OH⁻-mediated Si–O bond scission in the SiO2 model cluster Si(OH)3-OSiH3 in water, 1 further explicit water, etchant at 1 mol/L, associative path; r²SCAN-D4/SMD//B3LYP-D4 (remark: this method missed its lab check; the change with temperature is unreliable; with so few waters the separated reactants lie too high, so the etchant seems too reactive); log10 of the pseudo-first-order Eyring rate constant per bond in s⁻¹ at 80 °C and 1 mol/L etchant 5.4
the aqueous oxidation of the Ge-H bond of Ge(GeH3)2(SiH3)-H (a cluster model of SiGe) by peracetic acid, 3 further explicit waters, etchant at 1 mol/L, one-step oxidation; r²SCAN-D4/SMD//B3LYP-D4 (remark: this method missed its lab check; the change with temperature is unreliable; B3LYP-D4 and ωB97M-V disagree, so the saddle may be misplaced; ωB97M-V's barriers for Ge and SiGe are far above those from measured etch rates); log10 of the pseudo-first-order Eyring rate constant per bond in s⁻¹ at 80 °C and 1 mol/L etchant 2.4
H3O⁺-promoted hydrolysis of the Si–O bond in the Ti silicate model cluster Si(OH)3-OTi(OH)3 in water, 3 further explicit waters, etchant at 1 mol/L, associative path; PBE0-D3(BJ)/SMD//B3LYP-D4 (remark: this method missed its lab check; the change with temperature is unreliable; the metal has fewer neighbors than in many solids, so may react far more easily than its film; the metal may hold too few waters; forms with a further bridge, which can be much lower, were left out); log10 of the pseudo-first-order Eyring rate constant per bond in s⁻¹ at 80 °C and 1 mol/L etchant 0.2; log10 of the pseudo-first-order Eyring rate constant per bond in s⁻¹ at 160 °C and 1 mol/L etchant 0.4
aqueous cleavage of the Si-O bond of Si(OSi(OH)3)F2-OSi(OH)3 (a cluster model of SiO2) by OH⁻, 3 further explicit waters, etchant at 1 mol/L, associative path; PBE0-D3(BJ)/SMD//B3LYP-D4 (remark: this method missed its lab check; the change with temperature is unreliable); log10 of the pseudo-first-order Eyring rate constant per bond in s⁻¹ at 80 °C and 1 mol/L etchant 5.5